Simulation summary

B3LYP-D4/C-PCM gives the intermediate in the aqueous cleavage of the Si-C bond of Si(OSiH3)3-CH3 (a cluster model of a low-k organosilicate) by water (3 further explicit waters, in pure water, associative path; at this point: adduct) (remark: a structure keeps a stray imaginary mode) a silicon–carbon separation along the bond to the leaving group of 1.875 Å.
B3LYP-D4/C-PCM predicts that the first transition state in the aqueous cleavage of the Si-C bond of SiF3-CH(SiH3)2 (a cluster model of SiC or SiCO) by acid hydrolysis with H3O⁺ (3 further explicit waters, etchant at 1 mol/L, associative path; at this point: Si-O forms and 2 H transfers) has a silicon–carbon separation along the bond to the leaving group of 1.862 Å, an imaginary frequency (absolute value) of 352 cm^-1, a forming Si–O bond distance of 1.902 Å and an entering group–reaction centre–leaving group angle of 90 deg.
B3LYP-D4/C-PCM predicts that the second transition state in the aqueous cleavage of the Si-C bond of SiF3-CH3 (a cluster model of a low-k organosilicate) by F⁻ (3 further explicit waters, etchant at 1 mol/L, associative path; at this point: Si-C breaks and H transfer) has a silicon–carbon separation along the bond to the leaving group of 2.161 Å and an imaginary frequency (absolute value) of 1514 cm^-1.
ωB97X-D3(BJ) predicts that gas-phase ligand exchange between Si(OCH3)4 and Al(CH3)3 to form Si(CH3)(OCH3)3 and Al(CH3O)(CH3)2 has a length of the newly formed Si–C bond in the first product of 1.85 Å, a Mayer bond order (MBO) of the newly formed Si–C bond in the first product of 1.17, a Hirshfeld atomic charge of silicon in product 1 of 0.51 e, a new Al–O bond length in the second product of 1.70 Å, a second-product Mayer bond order for the newly created Al–O bond of 1.14 and a q_Hirshfeld(Al) in product 2 of 0.62 e.
B3LYP-D4/C-PCM gives the transition state in the aqueous cleavage of the Si-C bond of Si(OH)3-CH2SiH3 (a cluster model of SiC or SiCO) by water (1 further explicit water, in pure water, direct path with no adduct; at this point: Si-O forms, Si-C breaks and H transfer) a silicon–carbon separation along the bond to the leaving group of 2.517 Å, an imaginary frequency (absolute value) of 725 cm^-1, a forming Si–O bond distance of 1.745 Å and an entering group–reaction centre–leaving group angle of 73 deg.
B3LYP-D4/C-PCM predicts that the first transition state in the aqueous cleavage of the Si-C bond of Si(OH)3-CH2SiH3 (a cluster model of SiC or SiCO) by HF (2 further explicit waters, etchant at 1 mol/L, dissociative path; at this point: Si-C breaks and 2 H transfers) has a silicon–carbon separation along the bond to the leaving group of 1.964 Å and an imaginary frequency (absolute value) of 300 cm^-1.
ωB97X-D3(BJ) gives the TS of the ligand exchange Rh(CH2CHCH2)3(g) + Si2H6(g) → RhH(CH2CHCH2)2(g) + CH2CHCH2SiH2SiH3(g) (singlet pathway) a forming Si–C bond length of 2.07 Å and a Mayer bond index for the forming Si-C bond of 0.73.
ωB97X-D3(BJ) gives gaseous SiMe2(SMe) (name: (methanethiolato)dimethylsilicon) a distance from the silicon centre to a ligand carbon atom of 1.875 Å, a Si–S separation of 2.128 Å, a C–Si–C valence angle of 111 deg, a θ_min(C–Si–S) of 106 deg and a maximum C-Si-S angle of 111 deg.
ωB97X-D3(BJ) gives gaseous SiMe(OMe)2 (name: dimethoxo(methyl)silicon) a distance from the silicon centre to a ligand carbon atom of 1.863 Å, a distance from the silicon centre to a ligand oxygen atom of 1.652 Å, a bond angle ∠(C–Si–O) of 106 deg and an O–Si–O valence angle of 113 deg.
B3LYP-D4/C-PCM predicts that the second transition state in the aqueous cleavage of the Si-C bond of Si(OH)2F-CH2SiH3 (a cluster model of SiC or SiCO) by F⁻ (3 further explicit waters, etchant at 1 mol/L, associative path; at this point: Si-C breaks and H transfer) has a silicon–carbon separation along the bond to the leaving group of 2.712 Å and an imaginary frequency (absolute value) of 388 cm^-1.
ωB97X-D3(BJ) predicts that an intermediate of the gas-phase reaction Hf(CH3O)3Cp + Si(NH2)4 → Hf(CH3O)3(NH2) + Si(NH2)3(cyclo[CHCHCHCHCH]) (singlet, with both the old and the new bonds; second reactant: a molecular model of an amino group; surface modeled: silicon nitride) has a Si-C bond distance (bond that forms during the reaction) of 1.97 Å and a MBO(Si–C) for the bond formed during the reaction of 0.84.
B3LYP-D4/C-PCM predicts that the intermediate in the aqueous cleavage of the Si-C bond of SiF3-CH3 (a cluster model of a low-k organosilicate) by HF (1 further explicit water, etchant at 1 mol/L, associative path; at this point: adduct) has a silicon–carbon separation along the bond to the leaving group of 1.853 Å.
ωB97X-D3(BJ) predicts that the reactant complex of the gas-phase reaction HfCpCl3 + cyclo[OSiH2OSiH2] → Hf(OSiH2OSiH2(cyclo[CHCHCHCHCH]))Cl3 (singlet; second reactant: a molecular model of a siloxane ring of two Si; surface modeled: silica) has a Si-C bond distance (bond that forms during the reaction) of 3.99 Å and a MBO(Si–C) for the bond formed during the reaction of 0.00.
ωB97X-D3(BJ) predicts that the transition state of the gas-phase reaction Hf(CH3)2Cp2 + SiH(OSiH3)3 → HfH(CH3)Cp2 + Si(CH3)(OSiH3)3 (singlet path; second reactant: a molecular model of a hydride; surface modeled: silica) has a forming Si–C bond length of 2.48 Å and a Mayer bond index for the forming Si-C bond of 0.33.
B3LYP-D4/C-PCM gives the second transition state in the aqueous cleavage of the Si-C bond of SiF3-CH3 (a cluster model of a low-k organosilicate) by water (helped by NH3) (3 further explicit waters, etchant at 1 mol/L, associative path; at this point: Si-O forms, Si-C breaks and H transfer) a silicon–carbon separation along the bond to the leaving group of 2.178 Å, an imaginary frequency (absolute value) of 1475 cm^-1, a forming Si–O bond distance of 1.888 Å and an entering group–reaction centre–leaving group angle of 78 deg.
PBE0-D3(BJ) predicts that gaseous Si(vinyl)(NMe2)3 has a d_Si-C (central atom-ligand bond) of 1.865 Å, a d_Si-N (central atom-ligand bond) of 1.720 Å, an intrinsic atomic orbital charge on the central Si of 1.41 e and a Bader charge of the central Si atom of 3.09 e.
ωB97X-D3(BJ) predicts that the transition state of the gas-phase reaction Hf(CH3)2Cp2 + Si(OH)(OSiH3)3 → Hf(CH3)Cp2(OH) + Si(CH3)(OSiH3)3 (singlet path; second reactant: a molecular model of a lone silanol; surface modeled: silica) has a forming Si–C bond length of 2.41 Å and a Mayer bond index for the forming Si-C bond of 0.35.
ωB97X-D3(BJ) predicts that gaseous Si(nPr)Cl2⁻ (singlet, anion of: dichloro(propyl)silicon) has a distance from the silicon centre to a ligand carbon atom of 1.929 Å, a distance from the silicon centre to a ligand chlorine atom of 2.218 Å, a bond angle ∠(C–Si–Cl) of 97 deg and a Cl–Si–Cl valence angle of 98 deg.
B3LYP-D4/C-PCM predicts that the transition state in the aqueous cleavage of the Si-C bond of SiF-CH2 at a corner of the cage Si4(CH2)6, whose other corners bear H (a cluster model of SiC) by acid hydrolysis with H3O⁺ (3 further explicit waters, etchant at 1 mol/L, direct path with no adduct; at this point: Si-O forms, Si-C breaks and 4 H transfers) has a silicon–carbon separation along the bond to the leaving group of 2.183 Å, an imaginary frequency (absolute value) of 114 cm^-1, a forming Si–O bond distance of 3.147 Å and an entering group–reaction centre–leaving group angle of 157 deg.
ωB97X-D3(BJ) gives gas-phase ligand exchange between SiH2I2 and Zn(C2H5)2 to form SiH2ICH2CH3 and Zn(C2H5)I a length of the newly formed Si–C bond in the first product of 1.86 Å, a Mayer bond order (MBO) of the newly formed Si–C bond in the first product of 1.09, a Hirshfeld atomic charge of silicon in product 1 of 0.30 e, a new Zn–I bond length in the second product of 2.42 Å, a second-product Mayer bond order for the newly created Zn–I bond of 1.10 and a q_Hirshfeld(Zn) in product 2 of 0.45 e.
B3LYP-D4/C-PCM gives the intermediate in the aqueous cleavage of the Si-C bond of Si(OH)3-CH2SiH3 (a cluster model of SiC or SiCO) by F⁻ (1 further explicit water, etchant at 1 mol/L, associative path; at this point: adduct) a silicon–carbon separation along the bond to the leaving group of 1.885 Å, a Si–F bond distance (new bond) of 1.800 Å and an angle of the new bond relative to the bond to the leaving group of 90 deg.
ωB97X-D3(BJ) gives the transition state of the gas-phase reaction CoCp(CO)2 + SiCl(OSiH3)3 → CoCl(CO)2 + Si(OSiH3)3(cyclo[CHCHCHCHCH]) (singlet path; second reactant: a molecular model of a chloride; surface modeled: silica) a forming Si–C bond length of 1.98 Å and a Mayer bond index for the forming Si-C bond of 0.79.
B3LYP-D4/C-PCM predicts that the first intermediate in the aqueous cleavage of the Si-C bond of Si(CH2SiH3)2(OH)-CH2SiH3 (a cluster model of SiC or SiCO) by acid hydrolysis with H3O⁺ (3 further explicit waters, etchant at 1 mol/L, dissociative path; at this point: with the bond whole) has a silicon–carbon separation along the bond to the leaving group of 2.462 Å.
B3LYP-D4/C-PCM gives the third transition state in the aqueous cleavage of the Si-C bond of Si(OH)3-CH2SiH3 (a cluster model of SiC or SiCO) by acid hydrolysis with H3O⁺ (2 further explicit waters, etchant at 1 mol/L, dissociative path; at this point: Si-O forms) a silicon–carbon separation along the bond to the leaving group of 3.615 Å, an imaginary frequency (absolute value) of 40 cm^-1, a forming Si–O bond distance of 3.370 Å and an entering group–reaction centre–leaving group angle of 121 deg.
ωB97X-D3(BJ) predicts that the SiH(CH3)3···BH2CH3 product complex formed by gas-phase ligand exchange between Si(CH3)4 and BH3 (spin multiplicity 1) has a d(Si–C) for the bond broken by the reaction of 3.39 Å, a Mayer bond order of the reaction's scissile Si–C bond of 0.00, a d(B–H) for the bond broken by the reaction of 1.31 Å, a Mayer bond order of the reaction's scissile B–H bond of 0.41, a Si-H bond distance (bond that forms during the reaction) of 1.61 Å and a MBO(Si–H) for the bond formed during the reaction of 0.52.
B3LYP-D4/C-PCM gives the intermediate in the aqueous oxidation of the Si-C bond of Si(OH)3-CH3 (a cluster model of a low-k organosilicate) by HO2⁻ (3 further explicit waters, etchant at 1 mol/L, multistep oxidation; at this point: adduct) a silicon–carbon separation along the bond to the leaving group of 1.885 Å.
ωB97X-D3(BJ) gives the insertion Si(CH3)4(g) + SiH2(g) → CH3SiH2Si(CH3)2CH3(g) a r_Si–C (broken bond, product geometry) of 3.49 Å, a Mayer's bond order for the ruptured silicon-carbon bond in the reaction product of 0.00, a Si-Si distance (new bond in the product) of 2.33 Å, a Si-Si Mayer bond order (new bond in the product) of 0.92, a Si-C distance in the product (new bond) of 1.88 Å and a MBO of the newly formed Si–C bond in the product of 1.10.
B3LYP-D4/C-PCM predicts that the first intermediate in the aqueous cleavage of the Si-C bond of SiF3-CH3 (a cluster model of a low-k organosilicate) by water (2 further explicit waters, in pure water, associative path; at this point: adduct) has a silicon–carbon separation along the bond to the leaving group of 1.852 Å, a Si–O bond distance (new bond) of 1.937 Å and an angle of the new bond relative to the bond to the leaving group of 92 deg.
PBE0-D3(BJ) predicts that gaseous Si(nBu)(NMe2)3 has a d_Si-C (central atom-ligand bond) of 1.875 Å, a d_Si-N (central atom-ligand bond) of 1.728 Å, an intrinsic atomic orbital charge on the central Si of 1.41 e and a Bader charge of the central Si atom of 3.07 e.
B3LYP-D4/C-PCM predicts that the second transition state in the aqueous cleavage of the Si-C bond of Si(OH)3-CH3 (a cluster model of a low-k organosilicate) by OH⁻ (3 further explicit waters, etchant at 1 mol/L, associative path; at this point: Si-C breaks and H transfer) has a silicon–carbon separation along the bond to the leaving group of 2.770 Å and an imaginary frequency (absolute value) of 324 cm^-1.
B3LYP-D4/C-PCM gives the first transition state in the aqueous cleavage of the Si-C bond of Si(OH)3-CH3 (a cluster model of a low-k organosilicate) by F⁻ with NH4⁺ (3 further explicit waters, etchant at 1 mol/L, its parts already together, associative path; at this point: Si-F forms) a silicon–carbon separation along the bond to the leaving group of 1.856 Å, an imaginary frequency (absolute value) of 163 cm^-1, a forming Si–F bond distance of 2.277 Å and an entering group–reaction centre–leaving group angle of 85 deg.
ωB97X-D3(BJ) gives gaseous Si(nPr)(OMe)⁻ (doublet, anion of: methoxo(propyl)silicon) a distance from the silicon centre to a ligand carbon atom of 1.950 Å, a Si–O separation of 1.752 Å and a bond angle ∠(C–Si–O) of 93 deg.